DFT results

Task: estimate the r²SCAN+rVV10 result for a neutral S vacancy in RbLaSiS4 (Pnma) (site 4c at 0.33 0.25 0.46, S-rich).
Answer: ΔEf 2.95 eV

Q: What does r²SCAN give for neutral Va_Cd in stannite copper cadmium germanium selenide (under cadmium-rich conditions)?
A: The ΔEf is 1.52 eV.